[PBEsol] Ti3W3Al2C4 (P3m1): elastic constant C33 = 384.2 GPa, elastic constant C44 = 165.2 GPa, Hill-averaged Poisson ratio = 0.232, speed of sound (longitudinal, polycrystalline) = 6.783 km s⁻¹, transverse sound velocity vt of the polycrystalline aggregate = 4.006 km s⁻¹, Debye temperature from elastic constants = 577.1 K
[HSE06] RhRuBaP2 (No. 119): elastic constant C33 = 127.1 GPa, elastic constant C44 = 32.66 GPa, Hill-averaged Poisson ratio = 0.261, speed of sound (longitudinal, polycrystalline) = 5.115 km s⁻¹, transverse sound velocity vt of the polycrystalline aggregate = 2.908 km s⁻¹, Debye temperature from elastic constants = 356.7 K